Computed values

DFT-PBE gives GeSi4C5 [I-4] (-3% uniaxial strain along [110], other dimensions held) a mh* (harmonic average over directions) of 0.492 m_0. DFT-PBEsol gives CsInS₂ [No. 122] a mh* (harmonic average over directions) of 0.975 m_0. DFT-PBEsol gives Na₂AgSbBr₆ [No. 225] a mh* (harmonic average over directions) of 0.281 m_0. PBE+rVV10L predicts that PbSiN2 [P3m1] (+1% biaxial strain in the (0001) plane, other dimensions held) has a mh* (harmonic average over directions) of 0.448 m_0.